{"compound": "TiNi6Zn5", "space_group": "P2/m", "method": "r2SCAN", "E_f [eV per atom]": -0.30}